DFT results

We ran rev-vdW-DF2 on an ordered monolayer of the carboxylic acid C8H8O2 (R-COOH → RCOO* + H*, R = benzyl, H* on a surface anion) on bare rutile TiO2(110) (surface density 3.49 molecules per nm², 2 in each cell) (remark: this kind of calculation missed its lab check; sensitive to the slab's thickness; such tilts were far too large) and found that its average chain tilt angle with respect to the surface normal is 58.5 degrees.
We ran rev-vdW-DF2 on an ordered monolayer of the alkyne C20H38 (R-C≡CH → RCC* + ½ H2, R = octadecyl) on bare (110) surface of NiAl (surface density 3.46 molecules per nm², 2 in each cell) (remark: this kind of calculation missed its lab check; such tilts were far too large) and found that its average chain tilt angle with respect to the surface normal is 53 degrees.